First-principles data

formula; space group; case; theory; μ_loc (topmost Co atoms) [μ_B]
CoSeO4·5H2O; P-1; (01-1) surface, ending in H (out of OH3) over H (out of OH), O, half a plane of O, H, H, half a plane of O, O (out of OH), SeH, OH2 (out of OH3) and H; r2SCAN+U+rVV10; 2.61